When a C atom (in a molecule with no bond to the surface; bonded to 3 H and C; C-C 1.54 Å; one of 5 alike) of intact adsorbed 2,2,6,6-tetramethyl-3,5-heptanedione (enol) on α-cristobalite SiO2(101) with 2.4 OSiMe3 and 2.4 OH per nm² (coverage 0.61 per nm²) is calculated with PBEsol ΔSCF on r2SCAN+rVV10 geometries (remark: its lab check passed, but had no case like this; one of several forms of this termination), the binding energy Eb of the carbon 1s level with respect to the vacuum level of the surface without adsorbates (calibrated to one measured line) is 290.13 eV.

When a C atom (in C6H4N3; bonded to H and 2 C; one of 4 alike) of reacted benzotriazole (split into C6H4N3 (on Hf) and H (on O)) on clean monoclinic HfO2(-111) surface (adsorbate coverage of 0.76 per nm²) is calculated with r2SCAN ΔSCF on r2SCAN+rVV10 geometries (remark: its lab check passed, but had no case like this; other products may be lower), the binding energy Eb of the carbon 1s level with respect to the vacuum level of the surface without adsorbates (calibrated to one measured line) is 289.76 eV.